Crystal	System	Theory	Remark	Initial-state In 1s binding-energy shift (relative to its element's mean in the defect-free film) [eV]	Initial-state In 1s binding-energy shift (relative to the same atom without the defect) [eV]
low-density non-crystalline InGaZnO$_{4}$ (mass density 5.53 g/cm³)	In atom (bonded to 6 O; 3.02 Å from the defect) at interstitial H (charge -1; as a hydroxyl; nearest metals Zn at 2.3 Å, In at 2.5 Å, In at 2.6 Å, In at 3.0 Å and Ga at 3.5 Å)	r2SCAN	not checked against measurements; a learned potential made the glass; metals trap two of the electrons, and in HSE06 such forms are almost never as stable as charge +1; includes a lasting rearrangement of the glass; without the cell's charged background, about 0.2 eV higher per unit of positive charge; with the core hole its sign may differ	0.26	-0.11